According to optB88-vdW//rev-vdW-DF2, the reaction 11/7 Mo5Si3(s) + Mo(N(CH3)2)4(g) → 6/7 MoSi2(s) + Si3N4(s) + 8 MoC(s) + 12 H2(g) (remark: this method missed its lab check, putting depositions too far uphill) has a reaction energy without zero-point or thermal corrections of -6.25 eV, a reaction free energy at 200 °C with each gas at 1 bar of -14.17 eV, a reaction free energy at 300 °C with each gas at 1 bar of -15.27 eV and a reaction free energy at 400 °C with each gas at 1 bar of -16.40 eV.

According to RPBE//rev-vdW-DF2, the reaction NiCl2(g) + SiH(CH3)3(g) → Ni(s) + SiCl(CH3)3(g) + HCl(g) (remark: this method missed its lab check, putting depositions too far uphill) has a reaction energy without zero-point or thermal corrections of -1.85 eV, a reaction free energy at 200 °C with each gas at 1 bar of -1.65 eV, a reaction free energy at 300 °C with each gas at 1 bar of -1.60 eV and a reaction free energy at 400 °C with each gas at 1 bar of -1.56 eV.

According to optB88-vdW//rev-vdW-DF2, the reaction 1/2 [Cu(iPr-amd)]2(g) + 1/2 AlH3(N(CH3)3)(g) → Cu(s) + 1/2 AlH2(iPr-amd)(g) + 1/2 HiPr-amd(g) + 1/2 N(CH3)3(g) (HiPr-amd: N,N'-diisopropylacetamidine, iPr-amd: N,N'-diisopropylacetamidinate) (remark: this method missed its lab check, putting depositions too far uphill) has a reaction energy without zero-point or thermal corrections of -0.83 eV, a reaction free energy at 200 °C with each gas at 1 bar of -1.29 eV, a reaction free energy at 300 °C with each gas at 1 bar of -1.39 eV and a reaction free energy at 400 °C with each gas at 1 bar of -1.49 eV.

At the RPBE//rev-vdW-DF2 level, the reaction Co(CO)3(NO)(g) + 4 SiH3Cl(g) → CoSi2(s) + 2 SiCl2(g) + 3 CO(g) + 6 H2(g) + NO(g) (remark: this method missed its lab check, putting depositions too far uphill) shows a reaction energy without zero-point or thermal corrections of 4.83 eV, a reaction free energy at 200 °C with each gas at 1 bar of 0.21 eV, a reaction free energy at 300 °C with each gas at 1 bar of -0.64 eV and a reaction free energy at 400 °C with each gas at 1 bar of -1.50 eV.

At the rev-vdW-DF2 level, the reaction Rh(cod)Cp(g) + 23/2 O3(g) → Rh(s) + 13 CO2(g) + 17/2 H2O(g) (cod: 1,5-cyclooctadiene) (remark: this method missed its lab check, putting depositions too far uphill) shows a reaction energy without zero-point or thermal corrections of -86.91 eV, a reaction free energy at 200 °C with each gas at 1 bar of -92.64 eV, a reaction free energy at 300 °C with each gas at 1 bar of -93.93 eV and a reaction free energy at 400 °C with each gas at 1 bar of -95.21 eV.

According to rev-vdW-DF2, the reaction 3/7 Mo5Si3(s) + SiH3CH3(g) → 8/7 MoSi2(s) + MoC(s) + 3 H2(g) (remark: not checked against measurements) has a reaction energy without zero-point or thermal corrections of -0.16 eV, a reaction free energy at 200 °C with each gas at 1 bar of -1.35 eV, a reaction free energy at 300 °C with each gas at 1 bar of -1.52 eV and a reaction free energy at 400 °C with each gas at 1 bar of -1.71 eV.

According to rev-vdW-DF2, the gas-to-solid reaction forming one MoSi2(s) from Mo(C6H6)2(g) and 4 SiHCl3(g), with 2 C6H6(g), 2 SiCl4(g) and 4 HCl(g) as by-products (remark: this method missed its lab check, putting depositions too far uphill) has a reaction energy without zero-point or thermal corrections of 0.08 eV.

At the r2SCAN+rVV10//rev-vdW-DF2 level, the reaction 13 Al(CH3CH(CH2)CH3)3(g) + 2 IrF6(g) → Ir2Al9(s) + 4 AlF3(g) + 39 CH3C(CH2)CH3(g) + 39/2 H2(g) (remark: this method missed its lab check, putting depositions too far uphill) shows a reaction energy without zero-point or thermal corrections of -2.45 eV, a reaction free energy at 200 °C with each gas at 1 bar of -41.57 eV, a reaction free energy at 300 °C with each gas at 1 bar of -48.53 eV and a reaction free energy at 400 °C with each gas at 1 bar of -55.51 eV.

According to RPBE//rev-vdW-DF2, the reaction W((CH3)3CN)2(N(CH3)2)2(g) + 5/2 SiH3Cl(g) → WSi2(s) + 2 CH3C(CH2)CH3(g) + 2 CH3NCH2(g) + 1/2 SiCl2(g) + 2 H2(g) + 3/2 HCl(g) + 2 NH3(g) (remark: this method missed its lab check, putting depositions too far uphill) has a reaction energy without zero-point or thermal corrections of 2.12 eV, a reaction free energy at 200 °C with each gas at 1 bar of -2.58 eV, a reaction free energy at 300 °C with each gas at 1 bar of -3.49 eV and a reaction free energy at 400 °C with each gas at 1 bar of -4.41 eV.

According to r2SCAN+rVV10//rev-vdW-DF2, the reaction Ti(CH3)2Cp2(g) + Si2H6(g) → TiSi2(s) + 2 CpH(g) + 1/2 C2H4(g) + 2 H2(g) + CH4(g) (remark: this method missed its lab check, putting depositions too far uphill) has a reaction energy without zero-point or thermal corrections of -0.07 eV, a reaction free energy at 200 °C with each gas at 1 bar of -2.20 eV, a reaction free energy at 300 °C with each gas at 1 bar of -2.63 eV and a reaction free energy at 400 °C with each gas at 1 bar of -3.06 eV.

At the RPBE//rev-vdW-DF2 level, the reaction 6 AlH3(N(CH3)3)(g) + WCl6(g) → W(s) + 6 AlCl(g) + 6 N(CH3)3(g) + 9 H2(g) (remark: this method missed its lab check, putting depositions too far uphill) shows a reaction energy without zero-point or thermal corrections of 1.54 eV, a reaction free energy at 200 °C with each gas at 1 bar of -8.08 eV, a reaction free energy at 300 °C with each gas at 1 bar of -9.95 eV and a reaction free energy at 400 °C with each gas at 1 bar of -11.81 eV.

According to rev-vdW-DF2, the reaction 13 ZrSi2(s) + Zr(CH3)2Cp2(g) → 14 ZrSi(s) + 12 SiC(s) + 8 H2(g) (remark: this method missed its lab check, putting depositions too far uphill) has a reaction energy without zero-point or thermal corrections of -5.67 eV, a reaction free energy at 200 °C with each gas at 1 bar of -10.03 eV, a reaction free energy at 300 °C with each gas at 1 bar of -10.61 eV and a reaction free energy at 400 °C with each gas at 1 bar of -11.19 eV.

According to optB88-vdW//rev-vdW-DF2, the reaction 3/2 ScCp2Cl(g) → Sc(s) + 1/2 ScCl3(g) + 15/2 C2H2(g) (remark: this method missed its lab check, putting depositions too far uphill) has a reaction energy without zero-point or thermal corrections of 19.75 eV, a reaction free energy at 200 °C with each gas at 1 bar of 13.71 eV, a reaction free energy at 300 °C with each gas at 1 bar of 12.60 eV and a reaction free energy at 400 °C with each gas at 1 bar of 11.48 eV.

At the RPBE//rev-vdW-DF2 level, the reaction 5 MoOCl4(g) + 4 Si2Cl6(g) + 17 H2(g) → Mo5Si3(s) + 5 SiCl4(g) + 24 HCl(g) + 5 H2O(g) (remark: this method missed its lab check, putting depositions too far uphill) shows a reaction energy without zero-point or thermal corrections of 2.62 eV, a reaction free energy at 200 °C with each gas at 1 bar of -2.45 eV, a reaction free energy at 300 °C with each gas at 1 bar of -3.67 eV and a reaction free energy at 400 °C with each gas at 1 bar of -4.84 eV.

According to optB88-vdW//rev-vdW-DF2, the reaction Ru(C6H6)(chd)(g) + AlH(CH3)2(g) → RuAl(s) + 2 C6H6(g) + 1/2 H2(g) + 2 CH4(g) (chd: 1,3-cyclohexadiene) (remark: this method missed its lab check, putting depositions too far uphill) has a reaction energy without zero-point or thermal corrections of -4.08 eV, a reaction free energy at 200 °C with each gas at 1 bar of -5.40 eV, a reaction free energy at 300 °C with each gas at 1 bar of -5.67 eV and a reaction free energy at 400 °C with each gas at 1 bar of -5.93 eV.

According to r2SCAN+rVV10//rev-vdW-DF2, the reaction Hf(N(CH3)2)3Cp(g) + SiHCl3(g) → HfSi(s) + 7/2 C2H4(g) + 3 HCN(g) + CH4(g) + 3 HCl(g) (remark: this method missed its lab check, putting depositions too far uphill) has a reaction energy without zero-point or thermal corrections of 10.13 eV, a reaction free energy at 200 °C with each gas at 1 bar of 3.29 eV, a reaction free energy at 300 °C with each gas at 1 bar of 2.02 eV and a reaction free energy at 400 °C with each gas at 1 bar of 0.76 eV.